{"formula": "wurtzite AlN with B on 16.7% of the cation sites and Lu on 16.7% of the cation sites", "case": "stress-free, one quasi-random Al32B8Lu8N48 cell, lowest unconstrained path found for polarization reversal in 48 formula units", "xc": "r2SCAN+rVV10", "saddle-point volume per cation site [Å3]": 22.03, "c/a ratio at the saddle point": 1.536, "calculated VBM–CBM gap (at the transition state) [eV]": 3.09}
{"formula": "antipolar Pbca-HfO2 with 1.56% O-site vacancies that are not charge-compensated", "case": "coherent with the polar phase's (001) plane at 0% biaxial strain, in its own energetically preferred orientation, Hf32O63 simulation cell", "xc": "r2SCAN+rVV10", "cell volume per cation [Å3]": 32.75, "mean in-plane stress (tensile positive) [GPa]": -0.4}
{"formula": "Mg-doped polar orthorhombic HfO2 (Pca2₁) with Mg on 6.25% of cation sites and charge-compensating vacancies on 3.12% of O sites", "case": "0% biaxially strained (111) film, disorder represented by a single Hf30Mg2O62 SQS, concerted polarization flip along the tetragonal pathway", "xc": "r2SCAN+rVV10", "remark": "the tetragonal structure is distorted", "saddle-point volume per cation site [Å3]": 32.97, "calculated VBM–CBM gap (at the transition state) [eV]": 4.73}
{"formula": "wurtzite GaN alloyed with Ca and Sn at 16.7% and 16.7% of the cation sites, respectively", "case": "cell relaxed to zero stress, single Ga32Ca8Sn8N48 SQS, lowest-energy polarization inversion path found with no imposed uniformity, 48 f.u.", "xc": "r2SCAN+rVV10", "saddle-point volume per cation site [Å3]": 26.03, "c/a ratio at the saddle point": 1.609, "calculated VBM–CBM gap (at the transition state) [eV]": 0.90}
{"formula": "layered hexagonal phase of AlN containing lithium at 12.5% and vanadium at 12.5% of the cation sites, constrained to stay flat", "case": "stress-free, Al36Li6V6N48 SQS supercell, one configuration", "xc": "r2SCAN+rVV10", "cell volume per cation [Å3]": 19.68, "c-to-a ratio": 1.259}
{"formula": "Al-doped polar orthorhombic Hf0.5Zr0.5O2 (Pca2₁) with Al on 6.25% of cation sites and charge-compensating vacancies on 1.56% of O sites", "case": "+1% biaxially strained (001) film, disorder represented by a single Hf15Zr15Al2O63 SQS, concerted polarization flip along the tetragonal pathway", "xc": "r2SCAN+rVV10", "remark": "the tetragonal structure is distorted", "saddle-point volume per cation site [Å3]": 33.83, "calculated VBM–CBM gap (at the transition state) [eV]": 4.00}
{"formula": "Ca-doped polar orthorhombic Hf0.75Zr0.25O2 (Pca2₁) with Ca on 3.12% of cation sites and charge-compensating vacancies on 1.56% of O sites", "case": "stress-free, Hf23Zr8CaO63 SQS supercell, one configuration", "xc": "r2SCAN+rVV10", "cell volume per cation [Å3]": 33.47, "average polar distortion amplitude per anion, measured from the fluorite positions [Å]": 0.277}
{"formula": "wurtzite AlN alloyed with Li and Ta at 8.33% and 8.33% of the cation sites, respectively", "case": "cell relaxed to zero stress, single Al40Li4Ta4N48 SQS, lowest-energy polarization inversion path found with no imposed uniformity, 48 f.u.", "xc": "r2SCAN+rVV10", "saddle-point volume per cation site [Å3]": 21.78, "c/a ratio at the saddle point": 1.583, "calculated VBM–CBM gap (at the transition state) [eV]": 1.33}